Calculated properties

## Ni2Si (Pnma, orthorhombic), Cu in solid solution, rich limits set by the pure elements or spontaneous vacancies, ignoring other compounds
PBEsol on r2SCAN geometries results
remark: the same calculation in r2SCAN missed its lab check
activation energy for Ni-vacancy-mediated diffusion at equilibrium under Ni-rich conditions, referenced to the most stable site: 3.56 eV
activation energy for Ni-vacancy-mediated diffusion at equilibrium under Si-rich conditions, referenced to the most stable site: 1.50 eV